InGa3N4 (space group P-4m2); r2SCAN; volume 12.4 Å³/atom